DFT results

Pb2P2Te5 [P-3m1, no. 164]
functional: rVV10
isotropic shear modulus μ (Hill approximation): 25.77 GPa
VRH-averaged elastic modulus E: 64.38 GPa
single-crystal elastic constant C11: 80.37 GPa
single-crystal elastic constant C12: 20.43 GPa
single-crystal elastic constant C13: 31.74 GPa
single-crystal elastic constant C33: 57.50 GPa

SnBr2I2 [C2/c, no. 15], at 1.5 GPa
functional: rVV10
remark: without LO-TO splitting
top zone-centre optical mode: 241 cm⁻¹

ScZnIn2 [P4/mmm, no. 123]
functional: AM05
ΔHf: -0.36 eV per atom

ZnAt2 [I-42d, no. 122]
functional: DSH
computed bandgap energy: 3.47 eV

NaAgAl2S4 [I-4, no. 82], -2% biaxial strain in the (001) plane
functional: PBEsol
lowest zone-center optical phonon frequency (negative if imaginary): 54.16 cm⁻¹

MgRuGa [Pmmm, no. 47], +2.4% biaxial strain in the (100) plane, other dimensions held
functional: HISS
density of electronic states g(E) within roughly 0.2 eV on either side of the Fermi level: 0.319 states/eV per atom
average band velocity magnitude at EF: 7.409 10⁵ m/s
strain energy: 14.91 meV atom⁻¹
avg. in-plane stress (+ = tension): 5.270 GPa

CaSn2 [P-3m1, no. 164], +4.5% uniaxial strain along [11-20]
functional: PBEsol
strain energy: 3.984 meV atom⁻¹
uniaxial stress σ (positive in tension): 1.116 GPa

SnGe3Si2N8 [R3m, no. 160]
functional: PBEsol
direction-averaged n(0): 2.581
optical birefringence (extraordinary minus ordinary): -0.021

thallium cobalt trichloride [P63/mmc, no. 194], -2.4% biaxial strain in the (10-10) plane
functional: r2SCAN
magnetic moment: 0.60 μB/atom

Ag3Zn [Pm-3m, no. 221]
functional: PBEsol
computed bandgap energy: 0.00 eV

ordered Sc0.5In0.5N [I41/amd, no. 141]
functional: PBEsol
K0: 195 GPa

TlGaF6 [R-3]
functional: r2SCAN
average volume per atom: 13.3 Å3/atom

AlGaS2Te [Cc, no. 9]
functional: r2SCAN
average volume per atom: 25.9 Å3/atom

Hf2Zr2VMoNi2 [I4mm, no. 107]
functional: BEEF-vdW
remark: doubtful
average volume per atom: 17.5 Å3/atom

Hf2ZrVN4 [P3m1, no. 156], on the lattice of Hf2ZrTaN4
functional: PBEsol
phonon contribution to the basal-plane electrical resistivity at 300 K: 129.7 μΩ-cm
c-axis electron-phonon resistivity at 300 K: 44.84 μΩ-cm
electron-phonon mass enhancement parameter λ: 0.696
electron mean free path at 300 K: 2.209 nm

GeSi2 [I-4m2, no. 119], +2.4% uniaxial strain along [001], other dimensions held
functional: GLLB-SC
computed bandgap energy: 0.84 eV

zinc blende cadmium(II) selenide [F-43m, no. 216], -1.6% uniaxial strain along [111]
functional: r2SCAN
computed Eg (direct): 0.976 eV
experiment: unstrained CdSe (zinc blende, F-43m): band gap 1.71 eV

H-phase Ti2AlN, +1% biaxial strain in the (0001) plane, other dimensions held
functional: r2SCAN
density of electronic states g(E) within roughly 0.2 eV on either side of the Fermi level: 0.460 states/eV per atom
strain energy: 3.233 meV atom⁻¹
avg. in-plane stress (+ = tension): 3.908 GPa

Ba6ZrSe8 [Fm-3m, no. 225]
functional: revTPSS
remark: doubtful: it includes the strain energy of another functional's geometry
ΔHf: -2.02 eV per atom

MgLu2GeO6 [R3]
functional: PBEsol
static dielectric constant ε0: 13.9

MgTlAsCl6 [P312]
functional: LDA
Debye temperature from elastic constants: 165.4 K

RuCoNiAl3 [P3m1]
functional: PET-OMat-S (machine-learned potential)
average volume per atom: 12.4 Å3/atom

MgCd2ZnTe4 [Cm, no. 8]
functional: BEEF-vdW
ΔHf: -0.55 eV per atom

CsRbAuF6 [Cm, no. 8], +1% biaxial strain in the (010) plane
functional: PET-MAD-S 1.6 (machine-learned potential)
average volume per atom: 18.0 Å3/atom